First-principles data

LiMnVO₄ in Cmcm, orthorhombic, (010) facet by r²SCAN+U -> ΔE_H* (anion site) 0.04 eV